DFT results

Calculations on a Hf atom (bonded to 4 O, and to 2 O of the surface) of intact adsorbed Hf(OiPr)4 on hydroxylated monoclinic HfO2(-111) surface (2.3 terminal OH/nm², 2.3 bridging OH/nm²) (surface coverage 0.57 nm⁻²) with HSE06 ΔSCF on r2SCAN+rVV10 geometries (remark: not checked against measurements; less sure for a transition metal in a compound) yield a core-level Hf 4f7/2 binding-energy shift (relative to Hf bonded to 4 O in gaseous Hf(OiPr)4) of -0.13 eV.